First-principles data

* cubic Rh2CaO4 [Fd-3m], +3% uniaxial strain along [111]: PBE ΔE vs. the undeformed cell 5.458 meV/atom, uniaxial tensile stress (negative in compression) 4.658 GPa